First-principles data

the reaction HCO* → CO* + H* on Ru(10-11) by harmonic transition-state theory on r2SCAN+rVV10//rev-vdW-DF2 (remark: the same calculation in rev-vdW-DF2 missed its lab check on barriers) → log10 k_fwd (s⁻¹) at 200 °C 9.5, log10 k_fwd (s⁻¹) at 300 °C 10.3, log10 k_fwd (s⁻¹) at 400 °C 10.8, log10 k_b (s⁻¹ per site, unit coverages) at 300 °C 2.1
gas-phase reaction GeMe3Br → GeMe3 + Br by ωB97M(2)//PBE0-D3(BJ) → ΔH_diss(298 K) of the bond 380.4 kJ mol⁻¹
clean TiN(100), reaction InMe3 → C3H8In* + H* (by C-H scission, on the surface's metal atoms; InMe3 = trimethylindium), in-plane cell area 1.16 nm², pressure of the gas 10 Pa by transition-state theory on optB88-vdW//r2SCAN+rVV10 (remark: r2SCAN+rVV10 missed its lab check on sticking probabilities; with estimated vibrations) → Arrhenius activation energy of the reaction from the adsorbed state at 250 °C 1.66 eV, log k (base 10, k in s⁻¹) for the surface reaction from the adsorbed state at 250 °C -3.6, decadic logarithm of the reverse reaction rate constant, k in s⁻¹, at 250 °C 5.6, decadic logarithm of the reaction probability per incident molecule at 250 °C -10.5
tantalum monocarbide (space group Fm-3m), Cl(i) diffusion, at the energy minimum Cl displaces one C atom and sits on its lattice site by RPBE on rescaled r2SCAN geometries (remark: not checked against measurements; the small cell strains the interstitial, raising its energy; the small cell strains the saddle, raising its energy; a lower path may have been missed) → 3D migration energy barrier E_m without zero-point correction 3.30 eV, ZPE-corrected 3D migration barrier (ZPE from r2SCAN) 3.30 eV
4H-SiC (space group P63mc), B on Si's site next to O on C's site, 4H polytype, charge 0, spin 1/2, on the hexagonal site of C and the quasi-cubic site of Si, about Cs symmetry, nucleus: Si with 4 C at 1.88 to 1.92 Å, 2.63 Å from the atom with the most spin by DD-PBE0 on HSE06 geometries → N↑ − N↓ in the atom's Voronoi cell 0.043 electrons
amorphous phase of InGaZnO4 (270 K/ps quench), Zn atom (neighbours O at 1.89, 1.97 and 1.99 Å; H at 1.66 Å; nearest metal Zn at 2.84 Å; 1.66 Å from the defect) at an O vacancy holding one H (charge +1; as H on metal; the missing O was bonded to 2 In and 2 Zn; nearest metals Zn at 1.8 Å, Zn at 1.8 Å, In at 2.6 Å, In at 2.7 Å and Ga at 2.8 Å) by DFT (r2SCAN) (remark: such values missed their lab check; a learned potential made the glass) → ⁶⁷Zn C_Q 10.4 MHz, quadrupolar asymmetry parameter η_Q 0.84
SiH3OC(CH3)(CHC(CH3)(O)) adsorbed on the Mo(111) surface by rev-vdW-DF2 (remark: a lower, chelated state may have been missed) → change in zero-point vibrational energy (ZPVE) upon adsorption -0.17 eV, net atoms-in-molecules (AIM) charge of the adsorbate -1.64 e, work function shift on adsorption at 1 adsorbate per 1.2 nm² -0.25 eV, wavenumber of the stiffest harmonic adsorbate mode 3063 cm^-1
Cu2O(100) surface bearing 5.6 bridging OH groups per nm², representing the native oxide of copper, reaction OH* + Hacac → acac* + H2O (Hacac = acetylacetone (enol)), A = 1.43 nm² per cell by rev-vdW-DF2//r2SCAN+rVV10 (remark: not checked against measurements) → E(adsorbed products) − E(separated reactants) -0.19 eV, reaction energy including product desorption, relative to the separated reactants -0.09 eV, energy of desorption of the volatile product 0.09 eV
Au on W's site in amorphous W4N, mean over sites by DFT (r2SCAN) (remark: a learned potential made the glass) → Q_B(Au) -1.03 e, Bader atomic volume of Au 19.2 Å3, magnetic moment per Au atom 0.0 μB, d_NN of Au 2.56 Å
aqueous cleavage of the Si-Si bond of SiH(OH)-SiH2 in the ring SiH(OH)(SiH2)3 (a cluster model of amorphous silicon) by OH⁻, 1 M etchant, 3 more waters treated explicitly, associative channel by ωB97M-V/C-PCM//B3LYP-D4 (remark: this method missed its lab check) → ΔG of the product complex vs. separated reactants (25 °C) -151.6 kJ mol⁻¹
ZrO2 in the polar orthorhombic Pca2_1 structure with Gd replacing 6.25% and Si replacing 3.12% of the cations, charge-balanced by vacancies on 1.56% of the O sites, unstressed, disorder represented by a single Zr29Gd2SiO63 quasirandom cell by DFT-LDA (remark: not checked against measurements) → direction-averaged optical permittivity 5.35
amorphous In-Ga-Zn oxide (In:Ga:Zn = 5:1:3), Ga atom (neighbours O at 1.82, 1.83 and 1.89 Å; H at 1.72 Å; nearest metal Ga at 3.03 Å; 1.72 Å from the defect) at an O vacancy holding one H (charge +1; as H on metal; the missing O was bonded to 1 Ga and 2 Zn; nearest metals Ga at 1.9 Å, Zn at 2.0 Å, Zn at 2.3 Å, In at 3.0 Å and Ga at 3.4 Å) by DFT (r2SCAN) (remark: not checked against measurements; a learned potential made the glass; without the cell's charged background, about 0.2 eV higher per unit of positive charge; with the core hole its sign may differ) → initial-state Ga 1s core-level binding energy shift relative to the Ga average in the defect-free film 0.90 eV, initial-state Ga 1s core-level binding energy shift relative to the same atom in the defect-free structure 0.59 eV
HfO2:Gd,Sc (antipolar Pbca, Gd = 6.25% of cations, Sc = 6.25% of cations, compensating V_O = 3.12% of O sites), unstressed, disorder represented by a single Hf28Gd2Sc2O62 quasirandom cell by r2SCAN+rVV10 → effective coordination number around O 3.4, mean bond length around O 2.128 Å
single Ir atom adsorbed on graphene, no reaction with the surface by r2SCAN+rVV10 (remark: this method missed its lab check) → adsorption energy relative to the isolated gas-phase atom (positive = exothermic) 1.18 eV
amorphous SiO2 with 4.1 OH per nm², band of the scissor of CH2 bonded to C and N (mixed with the antisymmetric deformation of CH3 bonded to N; the higher in wavenumber of 2 such; one mode per cell) at the reacting site before the step O-H* + O-Hf(NEtMe)3* → (O)2Hf(NEtMe)2* + HNEtMe (earlier: Hf(NEtMe)4 binds at O-H and loses NEtMe as HNEtMe), 1.5 nm² cell by DFT (PBEsol) (remark: not checked against measurements; one small patch, and a learned potential made the glass; rough, from few k-points) → absolute IR intensity A per cell (E ∥ surface, both directions summed) 4.4 km/mol
subsurface Cl interstitial at the Si-terminated (112) surface of tetragonal MoSi2, Cl coverage of 1.2 atoms/nm², most favorable site at most 2.15 Å beneath the surface by rev-vdW-DF2 (remark: a host atom moved far off its site; metastable, as a structure with a displaced host atom lies over 1 eV lower) → maximum displacement of the host atoms 1.39 Å, elastic energy of the host crystal 5.57 eV
amorphous In-Ga oxide (In:Ga = 3:1), O atom (bonded to 2 In and 1 Ga at 1.85 to 2.21 Å), defect-free, quenched sample 4 by r2SCAN with semicore states (remark: such values missed their lab check; a learned potential made the glass) → ¹⁷O C_Q 4.89 MHz
the reaction 3 Mo(C6H6)2(g) + 6 SiH2I2(g) → Mo3Si(s) + 6 C6H6(g) + SiI4(g) + 4 SiI2(g) + 6 H2(g) by RPBE//rev-vdW-DF2 (remark: this method missed its lab check, putting depositions too far uphill) → electronic contribution to the reaction energy -1.89 eV, free energy change of the reaction at 200 °C, 1 bar of each gas -7.41 eV, free energy change of the reaction at 300 °C, 1 bar of each gas -8.49 eV, free energy change of the reaction at 400 °C, 1 bar of each gas -9.57 eV
AlEt3 adsorbed on β-Si3N4(0001) with 6.0 NH2 and 6.0 NH per nm², undissociated, 0.67 molecules/nm² by ωB97M-V//r2SCAN+rVV10 (remark: not checked against measurements; counts from the monomer, though the vapour can be largely dimers) → adsorption energy E_ads (negative = exothermic) -1.63 eV
Si2N2O (space group Cmc21), vacancy of Si, charge +1, spin 1/2, about C1 symmetry, nucleus: N with 2 N at 1.29 to 1.31 Å, part of the defect, 2.8 Å from the atom with the most spin by r2SCAN on HSE06 geometries (remark: the state is in doubt; in a test radical the isotropic part was over 25% off the all-electron value) → ¹⁴N isotropic hyperfine coupling constant 1.04 MHz, ¹⁴N anisotropic hyperfine constant b (A∥ = a + 2b) 0.21 MHz
O vacancy near the interface of monoclinic HfO2(001) on amorphous SiO2, 0.6 Å into the amorphous SiO2 from interface 2, at a site bonded to 1 Hf + 1 Si, Fermi level at the VBM of monoclinic HfO2, against O2 molecules by DFT (r2SCAN) (remark: one site in one model; not converged with the cell's size; not checked against measurements) → defect formation energy in charge state +2 0.10 eV
reaction 2 RuH2(PF3)4(g) + 3/2 Si2H6(g) → Ru2Si3(s) + 8 PF3(g) + 13/2 H2(g) by ωB97M(2) with measured sublimation enthalpies and rev-vdW-DF2's formation energy of the solid (remark: the same calculation in ωB97M-V missed its lab check) → ΔH(298 K) of reaction 1.26 eV
pseudomorphic W/c-TaN(100) with a clean substrate surface by DFT (PBEsol) (remark: the same calculation in r2SCAN+rVV10 missed its lab check on wetting; a layer relaxed to another structure in this method; includes a change of the substrate itself; a soft, vacancy-free slab, unlike the real crystal; the slab's layers can slide, which moves energies by 0.2 eV) → ΔE per atom for adding monolayer 3 from unstrained bulk metal 0.10 eV
dipalladium silicide (space group P-62m), O(i) diffusion by DFT (r2SCAN) (remark: not checked against measurements; reaching this path from the most stable site may cost more) → 3D migration energy barrier E_m without zero-point correction 1.72 eV, activation barrier for 3D migration including zero-point vibrational energy 1.74 eV